DFT results

- MnNi5Sb [P4/mmm]: DFT-r2SCAN interband ε2 (3 eV) 13, interband ε2 (5 eV) 7.2
- Ag2CoScF7 [Imma]: DFT-HSE06 computed least direct gap 3.09 eV
- Pu2Br2Cl3 [C2/m]: r²SCAN+U site moments (Pu) 5.17 μB, site moments (Br) -0.03 μB
- C7NClF4 [Pca21]: r²SCAN+rVV10 shifted to the HSE06 gap refractive index at 589 nm (along a) 1.86, refractive index at 589 nm (along b) 1.87, refractive index at 589 nm (along c) 1.72